compound, space group, functional, vibrational contribution to the free energy at 50 K [meV atom⁻¹], vibrational contribution to the free energy at 100 K [meV atom⁻¹], vibrational contribution to the free energy at 200 K [meV atom⁻¹], vibrational contribution to the free energy at 298 K [meV atom⁻¹], vibrational contribution to the free energy at 600 K [meV atom⁻¹], vibrational contribution to the free energy at 1000 K [meV atom⁻¹]
C₉H₉Br₂CuN₂, C2/m, r2SCAN+rVV10, 197, 195, 187, 175, 118, 5
ZnBa₂S₂F₂, P4̄m2, r2SCAN meta-GGA, 32, 28, 10, -19, -151, -385